Calculated properties

Au8Sn3Bi3 in C2/m | r²SCAN | mean atomic volume: 23.8 Å³/atom
Y3Te2S in P-3m1 | r²SCAN+rVV10 | unscreened plasma energy of the conduction electrons: 3.93 eV | minimum unscreened plasma energy over polarizations: 3.54 eV | lowest volume plasmon energy Ep: 16.41 eV | −ε1/ε2 at 633 nm: 0.44 | solar absorptance αs (opaque): 47 % | visible light transmission (VLT) through a 10 nm film: 64 %
Pd8AuSb2 in C2/m | r²SCAN | calculated band gap with SOC: 0.00 eV
AgCoAsO4 in I-4 | r²SCAN+U | unsigned quadrupole coupling constant (QCC) of O: 7.39 MHz | highest nuclear quadrupole resonance frequency of oxygen: 2.13 MHz
NiPt3 in Pmmm | r²SCAN | stiffness coefficient c44: 112 GPa | stiffness coefficient c55: 62.9 GPa | stiffness coefficient c66: 112 GPa
Nd5Sb3 in P63/mcm | r²SCAN+rVV10 | bulk modulus K: 66 GPa
PaFeH6 in R-3m | r²SCAN | n-type DOS effective mass: 8.4 mₑ | effective density of states for electrons at T = 300 K: 6.1e+20 per cm³ | energy offset of the next same-spin conduction band: 0.00 eV | effective mass of holes: 8.4 mₑ | hole density-of-states effective mass: 9.7 mₑ | valence band effective density of states Nv at 300 K: 7.6e+20 per cm³
CaIr2O6 in Pnma | r²SCAN | stiffness coefficient c11: 283 GPa | stiffness coefficient c12: 53.3 GPa | stiffness coefficient c13: 142 GPa | stiffness coefficient c22: 374 GPa | stiffness coefficient c23: 75.4 GPa | stiffness coefficient c33: 228 GPa